rhombohedral MgVO2 (R-3m, rhombohedral) / r2SCAN+U / shear modulus G: 121 GPa / E: 295 GPa
tetragonal NaBa4Al2B8O18Br3 (P42nm, tetragonal) / r2SCAN0 / net spin moment: 0.00 μ_B/atom
Cd2ZnTe3 (Cc) / DFT-r2SCAN / average volume per atom: 32.9 Å^3/atom
ScBC (P63/mmc), (10-13) surface / DFT-r2SCAN / work function φ: 3.42 eV
orthorhombic CaSc4O6 (Cmcm, orthorhombic) / DFT-r2SCAN / bulk modulus K: 162 GPa
orthorhombic Sr2Ni10H (Cmmm, orthorhombic) / DFT-r2SCAN / density: 7.35 g/cm^3 / energy relative to the most stable decomposition products: 87 meV atom⁻¹ / E_coh: 4.04 eV atom⁻¹ / N(EF): 0.78 per eV per atom
AgHg2InSe4 (I-42m) / r2SCAN+rVV10 / net spin moment: 0.00 μ_B/atom
La2Al2Sn3 (C2/m) / DFT-r2SCAN / heat of formation: -0.56 eV atom⁻¹